Compound	Space group	Case	Functional	Remark	Mean electron mass [electron masses]
TaNb$_2$VO$_{10}$	Pm	under 3 GPa pressure	PBE+U	-	1.04
Sr$_3$ReH$_7$	P6$_3$/mmc	uniaxially strained by +3% along [0001], zero transverse strain	AM05	-	0.96
KNaTaNbO$_6$	Pmmm	(100) in-plane biaxial strain of -2.4%, no out-of-plane cell relaxation	PBEsol	-	0.38
MgZn3S3Se	R3m	+1.5% uniaxial strain along [1-100], other dimensions held	PBE+D3(BJ)	-	0.17
Ga$_2$AlAs$_3$	P3m1	-	PW91	-	0.06
MgSiN2	R3m	on the lattice of MgGeN2	PBE+D3(BJ)	-	0.22
SnSiO$_4$	F$\bar{4}$3m	-	PBE	-	0.46
AlSiGeTaO$_8$	I$\bar{4}$m2	(001) in-plane biaxial strain of +1%, no out-of-plane cell relaxation	LDA	-	0.95
Si$_5$Ge$_3$	P$\bar{4}$3m	under biaxial strain of -1.2% in the (111) plane	revPBE	-	0.32
Zr$_2$GeSiO$_8$	P3	-	PBEsol	-	0.79
HfSi$_2$C$_3$	I$\bar{4}$m2	-	r2SCAN	-	0.29
Sr$_2$AlTaO$_6$ (strontium aluminum tantalate)	P4/mmm	shear strain of +1.2% between the [001] and [100] directions	revPBE	doubtful	0.43
Sn$_3$SiO$_8$	R$\bar{3}$	-	vdW-DF2	-	0.17
La$_4$MgOS$_6$	P6$_3$mc	+3% [0001] uniaxial strain	r2SCAN	-	2.24
Ag$_2$TaNbO$_6$	R3	under biaxial strain of +1.6% in the (11$\bar{2}$0) plane	r2SCAN	-	0.70
BaSr$_2$Sn$_3$O$_9$	P$\bar{3}$m1	-	PBE	doubtful: the gap is so narrow that the bands may be inverted	0.11